First-principles data

TASK gives an O vacancy with 2 N in place of 2 O beside it near the interface of Al2O3 on Al0.25Ga0.75N(0001) (0.8 Å into the amorphous Al2O3 from interface 1, the Ga face, (0001), of Al0.25Ga0.75N against Al2O3) (remark: one site in one model; one charge is only metastable; the glass itself may hold the carrier; the same calculation in HSE06 missed its lab check) a transition level above valence band of Al0.25Ga0.75N (+4/+3) of -0.61 eV, a transition level above valence band of Al0.25Ga0.75N (+3/+1) of -0.24 eV and a transition level above valence band of Al0.25Ga0.75N (+2/+1) of -0.55 eV.

TASK predicts that interstitial H near Si$_{3}$N$_{4}$ on polar Al$_{0.25}$Ga$_{0.75}$N faces (interface 2: Si$_{3}$N$_{4}$ on N-face Al$_{0.25}$Ga$_{0.75}$N(000-1), distance into amorphous Si$_{3}$N$_{4}$: 0.1 Å, coordination at charge +1: 1 N, at charge -1: 1 Si) (remark: one site in one model; one charge is only metastable; the H stays a proton, with its electrons on the stack's own atoms; the same calculation in HSE06 missed its lab check) has a transition level above valence band of Al0.25Ga0.75N (+1/0) of 5.20 eV.